## GeSi<sub>3</sub>O<sub>8</sub> (#149), P312 order with 38% unlike pairs
DFT-PBE results
remark: doubtful: it includes the strain energy of another functional's geometry
relative energy E<sub>rel</sub> (reference: P3 ordering): -0.986 meV atom⁻¹

## SnGeSi<sub>2</sub>O<sub>8</sub> (#150), P321 order with 0% unlike pairs
PBEsol+D3 results
remark: doubtful: it includes the strain energy of another functional's geometry
relative energy E<sub>rel</sub> (reference: P3 ordering): 9.397 meV atom⁻¹